[r2SCAN+rVV10] AuAsTe [Cm, monoclinic]: D(E_F) with spin-orbit interaction = 0.25 per eV per atom
[r2SCAN] Hf-Ir-Sn compound Hf6IrSn [R-3, rhombohedral]: D(E_F) with spin-orbit interaction = 0.55 per eV per atom
[r2SCAN] Sr-Pt-Zn-Al compound SrPtZnAl2 [I4mm, tetragonal]: D(E_F) with spin-orbit interaction = 0.54 per eV per atom
[r2SCAN] Ta3GeC2 [P63/mmc, hexagonal]: D(E_F) with spin-orbit interaction = 0.35 per eV per atom
[r2SCAN] Ca-Ag-Al-Sn compound Ca2Ag3AlSn4 [P-4m2, tetragonal]: D(E_F) with spin-orbit interaction = 0.20 per eV per atom
[r2SCAN] Ta-Mn-Ga compound TaMn4Ga [F-43m, cubic]: D(E_F) with spin-orbit interaction = 0.73 per eV per atom
[r2SCAN] AuZn2Ga [P21/m]: D(E_F) with spin-orbit interaction = 0.24 per eV per atom
[r2SCAN] LaPtGa6 [P4/mmm]: D(E_F) with spin-orbit interaction = 0.28 per eV per atom
[r2SCAN] ThNbC2 [Pnma]: D(E_F) with spin-orbit interaction = 0.32 per eV per atom
[r2SCAN] dysprosium platinum boride (DyPt3B) [P4mm, tetragonal]: D(E_F) with spin-orbit interaction = 0.15 per eV per atom
[r2SCAN] Pt-Au-In compound PtAuIn4 [P4/mmm, tetragonal]: D(E_F) with spin-orbit interaction = 0.34 per eV per atom
[r2SCAN] Mg2Au5Ga [Pbam]: D(E_F) with spin-orbit interaction = 0.26 per eV per atom